First-principles data

formula & symmetry & system & functional & result \\
\hline
AgCu$_3$ & #123 & (110) face, 9.5 Å thick film & EAM (force field) & surface formation energy 1.16 J m⁻² \\
L12 CoPt$_3$ & - & - & optB86b-vdW & calculated band-gap energy 0.00 eV \\